Heusler InTiPd₂ / r²SCAN / formation energy per atom -0.62 eV per atom
Au₃CuNbAs₃ in Cm / r2SCAN+rVV10 / formation energy per atom -0.21 eV per atom
ordered In₀.₅Al₀.₅N in I4̄2d / r²SCAN / formation energy per atom -0.83 eV per atom
MnZn₃PrN₄ in P3m1 / r²SCAN / formation energy per atom -0.41 eV per atom
Pd₂La₂S₅ in P4₂/m / r2SCAN+rVV10 / formation energy per atom -1.60 eV per atom
Ni3O4 in C2/m / r2SCAN+U / formation energy per atom -1.01 eV per atom
SnGaTi in I4/mmm / r²SCAN / formation energy per atom -0.28 eV per atom
RuAu₂O₆ in P1̄ / r2SCAN+U / formation energy per atom -0.30 eV per atom